At the r2SCAN+rVV10 with HSE06 band edges level, P-3m1 SnS2(0001) on R-3m Sb2Te3(0001) shows a valence band offset ΔE_v (positive if lower in Sb2Te3) of -2.08 eV and a conduction band offset ΔE_c (positive if lower in Sb2Te3) of -0.00623 eV.